Simulation summary

| Compound | Symmetry | Case | Functional | Remark | Result |
|---|---|---|---|---|---|
| freestanding Hf₀.₅Zr₀.₅O₂ membrane with (-111) faces and 5 cation layers, derived from the monoclinic P21/c polymorph | - | 6 H₂O adsorbed on each side of the slab per 44 Å² cell, alternating Hf and Zr cation planes | r2SCAN+rVV10 | not checked against measurements | energy with respect to the bulk monoclinic (P21/c) phase and isolated H₂O at 0 K -263.6 meV per cation |
| gas-phase reaction YMeCl2 → YCl2 + Me | - | - | a collision-limit estimate on PBE0-D3(BJ) | not checked against measurements | log₁₀ of the upper-bound high-pressure-limit rate coefficient in s⁻¹ at 200 °C -13.1; log₁₀ of the upper-bound high-pressure-limit rate coefficient in s⁻¹ at 300 °C -7.8; log₁₀ of the upper-bound high-pressure-limit rate coefficient in s⁻¹ at 400 °C -4.1 |
| amorphous oxide with a metal composition of In:Ga:Zn = 2:1:1 | - | O atom (bonded to 1 In, 1 Ga and 1 Zn; 3.05 Å from the defect) at an O vacancy (charge 0; the missing O was bonded to 1 In and 2 Ga; nearest metals Ga at 1.6 Å, Ga at 1.6 Å, In at 2.1 Å, Zn at 3.2 Å and In at 3.2 Å) | HSE06 on r2SCAN geometries | such values missed their lab check; a learned potential made the glass | ¹⁷O quadrupole coupling C_Q (eQV_zz/h) 6.06 MHz |
| N_O defect in a-In-Zn-O (In/Zn = 1/5) | - | O site originally coordinated by three Zn (1.90, 1.91, 1.92 Å) and one In (2.30 Å), EF at the CBM, referenced to ½N₂ and ½O₂ | DD-PBE0 | a learned potential made the glass; not checked against measurements, and a related check on crystals missed; a single hole may be bound too weakly; one site in one model; may include the glass's own relaxation | defect formation energy, q = 0 4.89 eV |
| perovskite phase of LaLuO₃ | - | coherently strained (001) film, biaxial ε∥ = +1%, P21/m symmetry, referred to pseudocubic axes with b ≥ a | DFT-LDA | the same calculation in r2SCAN+rVV10 missed its lab check; r2SCAN+rVV10 missed a lab check of how strain shifts anatase's soft mode | soft-mode wavenumber along a 130 cm⁻¹; soft-mode frequency ωs in the b direction 88 cm⁻¹; ω_soft (E ∥ c) 130 cm⁻¹; Δε_soft/ε_ion along a 0.20; ratio of the soft-mode dielectric strength to the ionic permittivity along b 0.38; relative weight of the soft mode in the phonon part of the permittivity (E ∥ c) 0.23 |
| Ca₂InN | Cmcm, #63 | r²SCAN geometry, a < c < b setting | PBEsol + Boltzmann transport with a constant mean free path | not checked against measurements | orbital contribution to the transverse MR ratio (3-axis avg., B·λ = 100 T·nm) 1.7 %; orbital contribution to the transverse MR ratio (3-axis avg., B·λ = 1000 T·nm) 63 %; longitudinal orbital MR (three-axis average, field × mean free path = 100 T nm) 0.46 %; longitudinal orbital MR (three-axis average, field × mean free path = 1000 T nm) 14 % |
| HfO₂ | Pca2₁, #29 | Ar interstitial | DD-RSH-CAM | - | distance between Ar and its nearest neighbor Hf in the +4 charge state 2.43 angstrom; distance between Ar and its nearest neighbor O in the 0 charge state 2.39 angstrom; distance between Ar and its nearest neighbor O in the -2 charge state 2.39 angstrom |
| O vacancy near the interface of SiO2 on Si(001) under 1.5% biaxial tension | - | 2.7 Å deep in the a-SiO₂ layer measured from interface 1, bonded to 2 Si | TASK | one site in one model; one charge is only metastable; the same calculation in HSE06 missed its lab check | +1/0 CTL with respect to the VBM of Si -3.65 eV |